Within r2SCAN+rVV10, acetylacetone (enol) adsorbed on bare Mo(110) (1.12 nm² cell) is found to have a shortest distance from the molecule's O to the surface's Mo of 2.04 Å, a shortest distance from the molecule's C to the surface's Mo of 2.22 Å, an elongation of the molecule's most stretched C-O bond on adsorption of 10 % and a net Bader charge of the adsorbed molecule of -1.25 e.